(101) surface of α-cristobalite SiO₂ with 4.9 Q³ silanols/nm², band of the antisymmetric Hf-Cl stretch of Cl bonded to Hf (the higher in wavenumber of 2 such; one mode per cell) at the reacting site after the step Hf-O-H* + HfCl4 → Hf-O-HfCl3* + HCl (earlier: HfCl4 binds at O-H and loses Cl as HCl, then H2O replaces the grafted group's Cl with OH, releasing HCl (three times)), 1.6 nm² cell | PBEsol (remark: not checked against measurements; the product may have lower forms; less sure, as it couples to atoms that were held; rough, from few k-points) | IR intensity per cell summed over both in-plane directions: 6.2 km/mol
Si(001)-(2×1) surface terminated with hydrogen except at the reaction site, band of the bend of SiH bonded to two Si (mixed with the bend of H bonded to two Si; the lower in wavenumber of 2 such; one mode per cell) at the reacting site after the step Cl* + H* → HCl(g) (with both atoms from the first of two neighbouring top atoms that aren't dimerised (SiH-Cl and SiH-H); each site atom also has an outer H), 2.4 nm² cell | PBEsol (remark: not checked against measurements; the product may have lower forms; rough, from few k-points) | IR intensity per cell summed over both in-plane directions: 240 km/mol